First-principles data

We ran HSE06-D3(BJ)//r2SCAN+rVV10 on the reaction [C5H7O2]* + HfCl4 → Cl* + [C5H7O2]HfCl3 at a full inhibitor layer of acetylacetone (enol) (bound by Hacac + NH2* → C5H7O2* + NH3; 3.4 per nm²), less one molecule per cell, on amorphous Si3N4 with 4.3 NH2 and 4.3 NH per nm² (1.16 nm² cell) (remark: not checked against measurements; its edge-sharing tetrahedra may be unusually reactive; one patch of a glass that a learned potential made; the separated products may be too high; the slab has a lower form) and found that its reaction energy (from the separated reactants to the separated products) is -0.24 eV.
We ran r2SCAN with semicore states on an O atom (bonded to 2 In and 1 Ga at 1.80 to 2.18 Å) in amorphous In-Ga-Zn oxide (In:Ga:Zn = 2:3:1) (defect-free, quenched sample 1) (remark: such values missed their lab check; a learned potential made the glass) and found that its quadrupole coupling C_Q of ¹⁷O is 4.13 MHz.
When an O atom (neighbours Ga at 1.83 Å (which has 3 O), Ga at 1.86 Å (4 O), Zn at 1.94 Å (4 O); 5.49 Å from the defect) at an O vacancy holding one H (charge 0; as H on metal; the missing O was bonded to 3 Ga; nearest metals Ga at 1.8 Å, Ga at 1.9 Å, Ga at 2.3 Å, Zn at 3.1 Å and Zn at 3.2 Å) in a-GaZnO (Ga:Zn = 1:1) is calculated with HSE06 on r2SCAN geometries (remark: a learned potential made the glass; this form is never the stable one in HSE06), the net s spin on the atom (in its PAW sphere) is 0.005 electrons and the net p spin on the atom (in its PAW sphere) is 0.087 electrons.
We ran ωB97M-V//ωB97X-D3(BJ) on the ionizing collision of an electron with a free ZrH2Cl molecule producing ZrH2 + Cl⁺ + 2e (remark: not checked against measurements; a structure keeps a stray imaginary mode) and found that its thermochemical threshold energy at 0 K is 18.34 eV.
We ran r2SCAN+rVV10 on a free-standing rock-salt (Fm-3m) AlN(100) slab with 12 cation layers (zero adsorbate coverage) (remark: not checked against measurements) and found that its surface stress along the cell's 2.85 Å edge (positive if tensile) is 6.26 N/m, its surface stress perpendicular to the cell's 2.85 Å edge (positive if tensile) is 6.26 N/m and its magnitude of the shear surface stress along the cell's 2.85 Å edge is 0.00 N/m.
We ran HSE on Zn on Si's site next to a vacancy of Si in diamond cubic Si [Fd-3m] (charge -2, spin 1, about C3v symmetry, nucleus: Si with 3 Si at 2.37 Å, with the most spin, mean of 3 alike) and found that its net spin on the atom (in its Voronoi cell) is 0.365 electrons, its net s spin on the atom (in its PAW sphere) is 0.053 electrons and its net p spin on the atom (in its PAW sphere) is 0.112 electrons.
When CrB-type tantalum monoboride is calculated with LAK (remark: not checked against measurements), the ballistic conductance per area (across the (111) plane) is 0.490 ×10¹⁵ S/m² and the ballistic conductance per area (mean over all planes) is 0.510 ×10¹⁵ S/m².
We ran r2SCAN+rVV10//rev-vdW-DF2 on an adlayer of RuCp on Ru(0001) (1.59 nm² surface supercell) (remark: not checked against measurements) and found that its mean formation energy per adsorbate (4.4 per nm², against Ru(s), CH4(g) and H2(g)) is 5.79 eV.
When Si DB with N_2O backbonding near the Si4O5N2/Si(001) interface (depth in a-Si4O5N2 = 1.9 Å, relative to interface 1) is calculated with HISS (remark: one site in one model; one charge is only metastable; the same calculation in HSE06 missed its lab check), the transition level above valence band of Si (0/-1) is 1.98 eV.
When a C atom (bonded to 3 H and O; one of 3 alike) of gaseous trimethoxy(phenyl)silane (SiPh(OMe)3) (one molecule in free space) is calculated with r2SCAN on r2SCAN+rVV10 geometries, the Bader charge of C (ground state) is 0.56 e, the Bader charge of C (with the core hole, counting its charge) is -0.56 e and the range of the initial-state C 1s shifts over the like atoms (highest less lowest) is 0.09 eV.
When erbium on the aluminum site in α-alumina [R-3c] (isotropic average, with 1e20 neutral defects per cm³) is calculated with r2SCAN + T-matrix and Boltzmann transport (remark: this method missed its lab check; may not be converged in the phonon mesh), the lattice thermal conductivity at 300 K (with only the defect's mass change) is 28.3 W/(m K) and the lattice thermal conductivity at 300 K (with only the defect's force-constant change) is 32.0 W/(m K).
We ran ωB97M-V/C-PCM//B3LYP-D4 on the aqueous cleavage of the Si-N bond of Si(OH)3-NH2 (a cluster model of silicon nitride) by acid hydrolysis with H3O⁺ (4 further explicit waters, etchant at 1 mol/L, associative path) (remark: this method missed its lab check) and found that its Gibbs energy of the reactant complex relative to the separated reactants (25 °C) is -22.8 kJ/mol, its Gibbs energy of the first transition state relative to the separated reactants (Si-O forms, 25 °C) is -15.1 kJ/mol, its Gibbs energy of the first intermediate relative to the separated reactants (adduct, 25 °C) is -27.2 kJ/mol, its Gibbs energy of the second intermediate relative to the separated reactants (adduct, 25 °C) is -7.9 kJ/mol, its Gibbs energy of the third transition state relative to the separated reactants (Si-N breaks, 25 °C) is 0.6 kJ/mol and its Gibbs energy of the product complex relative to the separated reactants (25 °C) is -88.7 kJ/mol.
When the gas-phase dissociative electron attachment e⁻ + InH2Me → InHMe + H⁻ is calculated with PBE0-D3(BJ)//ωB97X-D3(BJ) (remark: not checked against measurements), the thermochemical threshold energy at 0 K is 2.31 eV.
When Pd3B [Pnma] (r2SCAN structure, axes c < a < b) is calculated with r²SCAN, the ballistic conductance per area (across the (111) plane) is 0.572 ×10¹⁵ S/m².
When a pair of neutral Cr and Pb atoms in vacuum (classical trajectories on the repulsive branch of the lowest potential curve found, Pb impinging on stationary Cr, laboratory impact energy) is calculated with scalar-relativistic r2SCAN (remark: not checked against measurements), the nuclear stopping cross section (at 498 eV) is 789 eV Å², the nuclear stopping cross section (at 1495 eV) is 1450 eV Å², the nuclear stopping cross section (at 4985 eV) is 2630 eV Å² and the nuclear stopping cross section (at 14955 eV) is 4290 eV Å².
We ran r2SCAN+rVV10 on Bi-doped orthorhombic Pbcn Hf0.5Zr0.5O2 with 12.5% of cation sites doped and charge-compensating O vacancies on 3.12% of O sites (fully relaxed Hf14Zr14Bi4O62 supercell, one special quasi-random structure) and found that its effective coordination number of O is 2.8 and its mean bond length of O is 2.097 Å.
When an SnS-type monolayer of GeSe at the transition state of uniform polarization reversal (doped by two symmetric gates, carriers at 300 K, atoms held fixed) is calculated with GGA-PBEsol (remark: not checked against measurements), the electronic free energy relative to its polar form with 10×10¹³ holes per cm² is 23.94 meV per 4-atom cell, the electronic free energy relative to its polar form with 3×10¹³ holes per cm² is 23.17 meV per 4-atom cell, the electronic free energy relative to its polar form with 1×10¹³ holes per cm² is 22.59 meV per 4-atom cell, the electronic free energy relative to its polar form with no carriers is 22.8 meV per 4-atom cell, the electronic free energy relative to its polar form with 1×10¹³ electrons per cm² is 19.07 meV per 4-atom cell and the electronic free energy relative to its polar form with 3×10¹³ electrons per cm² is 11.60 meV per 4-atom cell.
We ran CCSD(T)//ωB97X-D3(BJ) on the gas-phase dissociative ionization e⁻ + ZnH(NEt2) → ZnH + NEt2⁺ (rearranged) + 2 e⁻ (remark: not checked against measurements) and found that its thermochemical threshold energy at 0 K is 8.46 eV.
When a Ga atom (bonded to 4 O at 1.81 to 1.91 Å) in amorphous In-Ga-Zn-O (In:Ga:Zn = 1:3:2) (quenched sample no. 3, free of defects) is calculated with HSE06 on r2SCAN geometries (remark: such values missed their lab check; a learned potential made the glass), the quadrupole coupling C_Q of ⁷¹Ga is 18.5 MHz.
We ran CCSD(T)//ωB97X-D3(BJ) on gaseous IrCl3 (name: iridium trichloride) (remark: not checked against measurements; a ground state's spin is unsure) and found that its adiabatic ionization energy is 9.43 eV, its adiabatic electron affinity is 3.46 eV and its anion vertical detachment energy is 3.61 eV.
When the gas-phase dissociation GaCl2(dmae) → GaCl2 + dmae (dmae: 2-dimethylaminoethoxo) is calculated with ωB97M-V//ωB97X-D3(BJ) (remark: not checked against measurements), the bond dissociation energy at 0 K is 4.77 eV.
We ran rev-vdW-DF2 on r2SCAN+rVV10 geometries on the reaction Si-O + HF → Si-F + H-O of one molecule with one Si-O bond in organosilicate glass (SiCOH) with one methyl group to three Si (modelled as Si30C10O55H30) (lowest found in a search over such bonds) (remark: barely checked against measurements; the glass is a bond-switching model; probably about 0.2 eV too low, to judge by coupled cluster on molecules) and found that its transition-state energy (relative to the free gas and the empty glass) is 0.57 eV.
We ran HSE06 on r2SCAN+rVV10 geometries on rock salt ZnO with Ti on 2.08% of the cation sites and compensating vacancies on 2.08% of the cation sites (stress-free, one quasi-random Zn46TiO48 cell) (remark: this method missed its lab check) and found that its calculated band gap (counting any defect levels) is 2.84 eV.
We ran r2SCAN ΔSCF on r2SCAN+rVV10 geometries on an N atom (bonded to 2 C and Si, and to Al of the surface) of intact adsorbed SiMe3(NMe2) on clean Al(111) surface (adsorption density 0.91 nm⁻²) (remark: not checked against measurements) and found that its initial-state part of the N 1s shift (relative to N bonded to 2 C and Si in gaseous SiMe3(NMe2), after adding the adsorbate-free surface's work function) is 2.79 eV.
When HNMe2 adsorbed on Si0.5Ge0.5(100)-(2×1), with one H on each dimer atom (adsorbed as the whole molecule, 0.82 per square nanometre) is calculated with r2SCAN+rVV10 (remark: one random arrangement of the alloy), the shortest nonbonded distance from adsorbate H to surface Ge is 2.99 Å.
When an O atom (bonded to 2 Ga and 1 Zn at 1.81 to 1.95 Å) in amorphous InGaZnO4 of low density (5.24 g/cm³) (defect-free, quenched sample 1) is calculated with r2SCAN with semicore states (remark: such values missed their lab check; a learned potential made the glass), the quadrupole coupling C_Q of ¹⁷O is 5.20 MHz.
When a Cl atom (bonded to Hf; one of 2 alike) of intact adsorbed HfCl4 on monoclinic HfO2(001) after fluorination, with 7.6 F atoms/nm² in bridge sites (adsorption density 0.95 nm⁻²) is calculated with PBEsol ΔSCF on r2SCAN+rVV10 geometries (remark: not checked against measurements; one of several forms of this termination; the surface is metastable, as it has a lower form), the core-level Cl 2p3/2 binding-energy shift (relative to Cl bonded to Hf in gaseous HfCl4) is -1.87 eV.
When the reaction Si-Si + H2O → Si-OH + H-Si of one molecule with one Si-Si bond in amorphous Si44O66 cell representing SiOₓ at x = 1.5 (for one 2.33 Å bond taken as typical, between an attacked Si with 3 O and 1 Si nearest neighbours and a leaving Si with 1 O and 3 Si at 104°, 108° and 114° to the bond) is calculated with r2SCAN+rVV10 (remark: this method missed its lab check on reaction energies; the glass is a bond-switching model), the reaction energy (from the free gas and the empty glass, negative if favourable) is -0.62 eV.
When Ru migration by the vacancy mechanism in WSi2 [I4/mmm] (on W's site, paired with a vacancy of W) is calculated with optB86b-vdW on r2SCAN geometries (remark: not checked against measurements; an upper bound; activation energies built on it missed their lab check), the migration barrier (within the (001) plane) is 6.47 eV, the upper bound on the migration barrier (in all three dimensions) is 8.04 eV and the top of the highest hop in which the guest moves (above the lowest guest-vacancy pair) is 4.80 eV.
When HfI4 adsorbed on a full inhibitor layer of butylphosphonic acid (bound by BuPO3H2 + OH* → PC4H10O3* + H2O; 3.4 per nm²), less one molecule per cell, on amorphous SiO2 with 4.1×10¹⁴ OH/cm² (1.45 nm² surface unit cell) is calculated with rev-vdW-DF2//r2SCAN+rVV10 (remark: not checked against measurements; one patch of a glass that a learned potential made; the slab has a lower form), the molecular adsorption energy (negative if bound) is -1.81 eV.
When the Si-N hydrolysis step in acidic wet etching of SiCN (modeled by the Si(OH)3-N(CH3)2 cluster) with aqueous H3O⁺ (microsolvated by 3 extra waters, 1 mol/L etchant, associative route) is calculated with ωB97M-V/SMD//B3LYP-D4 (remark: this method missed its lab check; ωB97M-V's Si-N barriers are far below those from measured etch rates), the gas-phase electronic part of the Gibbs energy barrier at 25 °C is 48.3 kJ/mol, the continuum solvation part of the Gibbs energy barrier at 25 °C is -4.5 kJ/mol, the zero-point part of the Gibbs energy barrier at 25 °C is -9.5 kJ/mol, the thermal enthalpy part of the Gibbs energy barrier at 25 °C is -0.1 kJ/mol and the entropic (-TΔS) part of the Gibbs energy barrier at 25 °C is -3.5 kJ/mol.
We ran optB88-vdW//rev-vdW-DF2 on the reaction AlCpCl2* → AlCpCl* + Cl* on Al/Rh-terminated RhAl(110) (remark: this method puts whole depositions too far uphill) and found that its reaction energy (each species adsorbed separately) is -0.01 eV.